Simulation summary

PtAg2Ga8 in C2/m / r2SCAN meta-GGA / DOS at E_F with SOC 0.28 per eV per atom
barium tantalum molybdenum oxide (Ba₃Ta₄MoO₁₅) in No. 127 / r2SCAN+U / DOS at E_F with SOC 0.02 per eV per atom
HfCoBN in No. 129 / r2SCAN meta-GGA / DOS at E_F with SOC 0.48 per eV per atom / cohesive energy E_c including the spin-orbit interaction 6.43 eV per atom
Ni-Au-Ga compound Ni₄AuGa₃ in No. 123 / r2SCAN meta-GGA / DOS at E_F with SOC 0.54 per eV per atom
hafnium chromium phosphide (HfCr₆P₄) in No. 187 / r2SCAN meta-GGA / DOS at E_F with SOC 0.43 per eV per atom / cohesive energy E_c including the spin-orbit interaction 4.24 eV per atom
La-Rh-Au-Ga compound LaRhAuGa₂ in No. 129 / r2SCAN meta-GGA / DOS at E_F with SOC 0.76 per eV per atom
Mg-Rh-Ag-Bi compound Mg₅Rh₂AgBi₂ in No. 127 / r2SCAN meta-GGA / DOS at E_F with SOC 0.37 per eV per atom
strontium cobalt antimonide (SrCoSb₂) in No. 11 / r2SCAN+rVV10 / DOS at E_F with SOC 0.36 per eV per atom
Y₂GeSb in No. 63 / r2SCAN+rVV10 / DOS at E_F with SOC 0.33 per eV per atom
lanthanum zirconium tantalum nitride (LaZrTaN₃) in No. 11 / r2SCAN meta-GGA / DOS at E_F with SOC 0.29 per eV per atom / cohesive energy E_c including the spin-orbit interaction 6.83 eV per atom
Ta₄SiB in No. 124 / r2SCAN meta-GGA / DOS at E_F with SOC 0.36 per eV per atom / cohesive energy E_c including the spin-orbit interaction 7.47 eV per atom
Sr-Mg-Au compound SrMg₃Au₃ in No. 176 / r2SCAN meta-GGA / DOS at E_F with SOC 0.29 per eV per atom
La-Pt-In compound LaPtIn₃ in No. 107 / r2SCAN meta-GGA / DOS at E_F with SOC 0.48 per eV per atom
zirconium platinum copper silicide (ZrPtCuSi₂) in No. 119 / r2SCAN meta-GGA / DOS at E_F with SOC 0.24 per eV per atom / cohesive energy E_c including the spin-orbit interaction 5.56 eV per atom
La-Ni-Ir compound La₆Ni₂Ir in No. 14 / r2SCAN meta-GGA / DOS at E_F with SOC 0.92 per eV per atom / cohesive energy E_c including the spin-orbit interaction 4.61 eV per atom
sodium zinc tin germanide (Na₄Zn₂SnGe) in No. 38 / r2SCAN meta-GGA / DOS at E_F with SOC 0.07 per eV per atom
hafnium tantalum nitride (Hf₃TaN₂) in No. 63 / r2SCAN meta-GGA / DOS at E_F with SOC 0.34 per eV per atom / cohesive energy E_c including the spin-orbit interaction 7.10 eV per atom
TlSr(CO₃)₂ in No. 15 / r2SCAN meta-GGA / DOS at E_F with SOC 0.11 per eV per atom
Pd-Au-Zn compound Pd₁₄AuZn in No. 38 / r2SCAN meta-GGA / DOS at E_F with SOC 1.16 per eV per atom
Sr-Mg-Au compound SrMg₄Au₂ in No. 136 / r2SCAN meta-GGA / DOS at E_F with SOC 0.40 per eV per atom
Rh-Bi compound RhBi₃ in No. 62 / r2SCAN+rVV10 / DOS at E_F with SOC 0.57 per eV per atom
CoPt4Be in P4/mmm / r2SCAN meta-GGA / DOS at E_F with SOC 0.59 per eV per atom / cohesive energy E_c including the spin-orbit interaction 5.18 eV per atom
Hf-V-Mo compound HfVMo in No. 74 / r2SCAN meta-GGA / DOS at E_F with SOC 1.07 per eV per atom
Mn-Ni-Ir compound MnNi₁₄Ir in No. 38 / r2SCAN meta-GGA / DOS at E_F with SOC 1.07 per eV per atom / cohesive energy E_c including the spin-orbit interaction 4.62 eV per atom